ωB97M-V/C-PCM//B3LYP-D4 predicts that Si-F bond cleavage in Si(SiH3)3-F (cluster model of halogen-etched Si) by aqueous OH⁻ (plus 2 explicit H2O, etchant conc. 1 M, proceeding associatively) (remark: this method missed its lab check) has a Gibbs energy of the reactant complex relative to the separated reactants (25 °C) of 39.7 kJ/mol, a Gibbs energy of the intermediate relative to the separated reactants (adduct, 25 °C) of -37.6 kJ/mol, a Gibbs energy of the second transition state relative to the separated reactants (Si-F breaks, 25 °C) of -25.9 kJ/mol and a Gibbs energy of the product complex relative to the separated reactants (25 °C) of -49.9 kJ/mol.
ωB97M-V/C-PCM//B3LYP-D4 gives aqueous Zr-O scission with Cl⁻ as the etching species (Zr(OH)3-OZr(OH)3 cluster for ZrO2) (microsolvated by 3 extra waters, 1 mol/L etchant, metal binds the entering ligand first) (remark: this method missed its lab check; includes the metal's uptake of water; the metal may hold too few waters; forms with a further bridge, which can be much lower, were left out) a Gibbs energy of the reactant complex relative to the separated reactants (25 °C) of -107.9 kJ/mol, a Gibbs energy of the first transition state relative to the separated reactants (Zr-Cl forms, 25 °C) of -83.8 kJ/mol, a Gibbs energy of the intermediate relative to the separated reactants (with the bond whole and a new group other than water on the metal, 25 °C) of -123.8 kJ/mol, a Gibbs energy of the second transition state relative to the separated reactants (Zr-O breaks, 25 °C) of -62.7 kJ/mol and a Gibbs energy of the product complex relative to the separated reactants (25 °C) of -66.5 kJ/mol.
ωB97M-V/C-PCM//B3LYP-D4 predicts that the aqueous oxidation of the Si-Si bond of Si(OH)-Si across the dimer of a nine-atom cage cut from Si(100) and capped with H (a cluster model of silicon) by peracetic acid (3 further explicit waters, etchant at 1 mol/L, multistep oxidation) (remark: this method missed its lab check) has a Gibbs energy of the reactant complex relative to the separated reactants (25 °C) of 23.4 kJ/mol, a Gibbs energy of the intermediate relative to the separated reactants (adduct, 25 °C) of 80.7 kJ/mol, a Gibbs energy of the second transition state relative to the separated reactants (Si-O forms, Si-Si breaks and O-O breaks, 25 °C) of 86.0 kJ/mol and a Gibbs energy of the product complex relative to the separated reactants (25 °C) of -493.2 kJ/mol.
ωB97M-V/SMD//B3LYP-D4 predicts that aqueous Si-Cl hydrolysis on post-halogen-etch Si (SiH2(SiH3)-Cl cluster) with H3O⁺ as the acid (plus 3 explicit H2O, etchant conc. 1 M, proceeding associatively) (remark: this method missed its lab check; probably too high, as the hydronium must stay beside the bond) has a Gibbs energy of the reactant complex relative to the separated reactants (25 °C) of 35.5 kJ/mol, a Gibbs energy of the intermediate relative to the separated reactants (adduct, 25 °C) of 50.8 kJ/mol, a Gibbs energy of the second transition state relative to the separated reactants (Si-Cl breaks and H transfer, 25 °C) of 66.4 kJ/mol and a Gibbs energy of the product complex relative to the separated reactants (25 °C) of 58.7 kJ/mol.
LC-ωPBE-D3(BJ)/SMD//B3LYP-D4 predicts that the cleavage of the Si–O bond by aqueous H2F3⁻ in the Si(OH)F2-OSiH3 cluster model of SiO2 (plus 3 explicit H2O, etchant conc. 1 M, proceeding associatively) (remark: this method missed its lab check) has a Gibbs energy of the reactant complex relative to the separated reactants (25 °C) of 25.1 kJ/mol, a Gibbs energy of the first transition state relative to the separated reactants (Si-F forms and 2 H transfers, 25 °C) of 32.1 kJ/mol, a Gibbs energy of the first intermediate relative to the separated reactants (adduct, 25 °C) of 4.4 kJ/mol, a Gibbs energy of the second transition state relative to the separated reactants (H transfer, 25 °C) of 8.4 kJ/mol, a Gibbs energy of the second intermediate relative to the separated reactants (adduct, 25 °C) of 9.0 kJ/mol and a Gibbs energy of the third transition state relative to the separated reactants (Si-F forms and H transfer, 25 °C) of 25.1 kJ/mol.
ωB97M-V/SMD//B3LYP-D4 gives aqueous Si-O scission with F⁻ as the etching species (Si(OH)2F-OSi(OH)3 cluster for SiO2) (plus 3 explicit H2O, etchant conc. 1 M, proceeding associatively) (remark: this method missed its lab check) a Gibbs energy of the reactant complex relative to the separated reactants (25 °C) of -7.0 kJ/mol, a Gibbs energy of the first transition state relative to the separated reactants (Si-F forms, 25 °C) of 8.4 kJ/mol, a Gibbs energy of the intermediate relative to the separated reactants (adduct, 25 °C) of -13.2 kJ/mol, a Gibbs energy of the second transition state relative to the separated reactants (Si-O breaks, 25 °C) of 52.2 kJ/mol and a Gibbs energy of the product complex relative to the separated reactants (25 °C) of -1.6 kJ/mol.
PBE0-D3(BJ)/SMD//B3LYP-D4 gives the aqueous cleavage of the Si-O bond of Si(OSiH3)(OH)2-OSiH3 (a cluster model of SiO2) by HF2⁻ (3 further explicit waters, etchant at 1 mol/L, associative path) (remark: this method missed its lab check) a Gibbs energy of the reactant complex relative to the separated reactants (25 °C) of 11.2 kJ/mol, a Gibbs energy of the first transition state relative to the separated reactants (Si-F forms and H transfer, 25 °C) of 51.8 kJ/mol, a Gibbs energy of the first intermediate relative to the separated reactants (adduct, 25 °C) of 37.2 kJ/mol, a Gibbs energy of the second intermediate relative to the separated reactants (adduct, 25 °C) of 43.8 kJ/mol, a Gibbs energy of the third transition state relative to the separated reactants (Si-O breaks, 25 °C) of 46.9 kJ/mol and a Gibbs energy of the product complex relative to the separated reactants (25 °C) of 15.4 kJ/mol.
ωB97M-V/C-PCM//B3LYP-D4 predicts that the aqueous cleavage of the Ge-O bond of Ge(OH)3-OSiH3 (a cluster model of SiGe's oxide) by acetic acid (3 further explicit waters, etchant at 1 mol/L, associative path) (remark: this method missed its lab check) has a Gibbs energy of the reactant complex relative to the separated reactants (25 °C) of 24.8 kJ/mol, a Gibbs energy of the first intermediate relative to the separated reactants (adduct, 25 °C) of 38.7 kJ/mol, a Gibbs energy of the second transition state relative to the separated reactants (H transfer, 25 °C) of 73.7 kJ/mol, a Gibbs energy of the second intermediate relative to the separated reactants (adduct, 25 °C) of 47.0 kJ/mol, a Gibbs energy of the third transition state relative to the separated reactants (Ge-O breaks, 25 °C) of 45.7 kJ/mol and a Gibbs energy of the product complex relative to the separated reactants (25 °C) of 41.1 kJ/mol.